First-principles data

## interface-adjacent O interstitial in the Al2O3/Al0.25Ga0.75N(0001) heterostructure, 5.9 Å into the Al0.25Ga0.75N from interface 1, the Ga face, (0001), of Al0.25Ga0.75N against Al2O3, bonded to 1 Al + 3 Ga at charge +2, bonded to 1 Al + 2 Ga at charge -2
TASK results
remark: one site in one model; a metastable level in HSE06; includes a wider rearrangement of the stack; the defect moves or rebonds away from this site; the same calculation in HSE06 missed its lab check
transition level above valence band of Al0.25Ga0.75N (+2/+1): 1.24 eV
transition level above valence band of Al0.25Ga0.75N (+1/0): 1.12 eV